{"formula": "HgCu2SiS3Se (010)", "sg": "Cm, no. 8", "case": "film thickness 7.8 Å", "xc": "HSE06", "theoretical band-gap energy [eV]": 2.20}
{"formula": "CdHg2Te3", "sg": "P3m1", "case": "neutral Hg vacancy (site 1 of 4), 36-atom cell, from the pure elements", "xc": "PBEsol", "remark": "doubtful", "defect formation energy [eV]": 1.56}
{"formula": "AsSe2", "sg": "C2/m, no. 12", "case": "two-dimensional (2D) nanosheet, number of layers: 2", "xc": "HSE06+D3", "electron affinity [eV]": 4.01}
{"formula": "SrZn2P2", "sg": "P-3m1", "xc": "HSE06", "volume [Å³/atom]": 20.7}
{"formula": "magnesium antimonide (Mg7Sb)", "sg": "Fm-3m, no. 225", "case": "magnesium-site manganese (Mn(Mg)) (next to 12 Mg), substituted fraction x = 1/28", "xc": "PBEsol", "substitution energy [eV]": 1.05}
{"formula": "yttrium iron germanide (YFeGe)", "sg": "I4/mmm, no. 139", "case": "germanium-site tin (Sn(Ge)), substituted fraction x = 1/10", "xc": "PBEsol+DMFT", "highest long-lived on-site d-electron moment in the paramagnetic (PM) phase [μ_B]": 0.469, "highest instantaneous on-site magnetic moment of the d electrons [μ_B]": 1.815}
{"formula": "intermetallic MnCo3Pt7Ni5", "sg": "Imm2, no. 44", "xc": "r²SCAN", "enthalpy of formation [eV per atom]": -0.18}
{"formula": "AlB2P2As", "sg": "Cmc21, no. 36", "case": "neutral vacancy on the phosphorus sublattice (V(P)) (next to 2 B), supercell size: 72 atoms", "xc": "HSE06+SOC", "total spin magnetic moment of the cell [μ_B]": 1, "largest local magnetic moment (spin contribution) [μ_B]": 0.249, "maximum absolute m_orb over all atomic sites [μ_B]": 0.001}
{"formula": "V5Se2S2", "sg": "C2/m", "case": "(001) surface, 12.9 Å film", "xc": "LDA", "work function [eV]": 3.97}
{"formula": "In5GaSe3S3", "sg": "P3m1", "case": "Si substituting for Ga, 1 in 4", "xc": "SOGGA", "remark": "doubtful: it includes the strain energy of another functional's geometry", "substitution energy [eV]": 1.53}
{"formula": "scandium niobium silicide (ScNb2Si2)", "sg": "P4/mbm, no. 127", "case": "(100) slab, film thickness 10.3 Å", "xc": "r2SCAN+D3(BJ)-ATM", "DOS near E_F (about ±0.2 eV) [states/eV per atom]": 0.754}
{"formula": "MnCu2SiSe4", "sg": "Pmn21, no. 31", "case": "copper-site palladium (Pd(Cu)), substituted fraction x = 1/8", "xc": "mBJ", "theoretical gap between the highest occupied and lowest unoccupied levels [eV]": 0.371}
{"formula": "intermetallic AgCu4", "sg": "P4/nmm, no. 129", "xc": "WC", "remark": "doubtful: it includes the strain energy of another functional's geometry", "enthalpy of formation [eV per atom]": 0.05}
{"formula": "TiWNi2Si2", "sg": "P21/m", "case": "Al substituting for Ni (site 2 of 2), 1 in 8", "xc": "v2-sregTM", "DOS near E_F (about ±0.4 eV) [states/eV per atom]": 0.563}
{"formula": "scandium gallium aluminum nitride (Sc2GaAlN4)", "sg": "C2/m, no. 12", "xc": "LDA", "remark": "doubtful: it includes the strain energy of another functional's geometry", "enthalpy of formation [eV per atom]": -1.60}
{"formula": "Ti4Al3", "sg": "Cmmm", "case": "Zn substituting for Al, 1 in 12", "xc": "TM", "DOS near E_F (about ±0.4 eV) [states/eV per atom]": 0.700}
{"formula": "scandium zinc chromium oxide (ScZnCrO4)", "sg": "Imma, no. 74", "case": "neutral zinc-on-scandium antisite (Zn(Sc)), supercell size: 28 atoms", "xc": "DSH", "theoretical largest spacing between adjacent energy levels near the Fermi level [eV]": 4.291, "theoretical gap between the highest occupied and lowest unoccupied levels [eV]": 0.000, "total spin magnetic moment of the cell [μ_B]": 1, "largest local magnetic moment (spin contribution) [μ_B]": 2.631}
{"formula": "Al4As3Sb", "sg": "I212121", "case": "neutral Al vacancy (next to 2 As and 2 Sb), 32-atom cell, from the pure elements", "xc": "PBEsol", "defect formation energy [eV]": 2.83}
{"formula": "ordered Ba0.75Sr0.25O", "sg": "Amm2, no. 38", "xc": "AM05", "electron band mass [m0]": 0.44}
{"formula": "SnWS2Te2", "sg": "Cm, no. 8", "case": "tellurium-site antimony (Sb(Te)) (9-fold site), substituted fraction x = 1/12", "xc": "BEEF-vdW", "remark": "doubtful: it includes the strain energy of another functional's geometry", "substitution energy [eV]": -0.11}
{"formula": "Cd4SnS5", "sg": "I4/mmm", "xc": "PBEsol", "volume [Å³/atom]": 20.4}
{"formula": "MoTaSSe3", "sg": "P3m1, no. 156", "case": "neutral interstitial tantalum (Ta(i)), supercell size: 48 atoms", "xc": "HSE06+D3(BJ)", "DOS near E_F (about ±0.4 eV) [states/eV per atom]": 0.256}
{"formula": "Na2BaMgP2O8", "sg": "P-3", "case": "N substituting for O (5-fold site), 1 in 24", "xc": "r²SCAN", "substitution energy [eV]": 5.62}
{"formula": "scandium iron carbide (ScFeC2)", "sg": "P4/nmm, no. 129", "case": "(100) slab, film thickness 9.9 Å", "xc": "HSE06", "magnetization M [μ_B/atom]": 0.56}